Simulation summary

PET-OMAD-S+D3(BJ) (machine-learned potential) predicts that cubic CsKS (F-43m) (remark: without LO-TO splitting) has a highest optical phonon frequency at Γ of 159 cm^-1.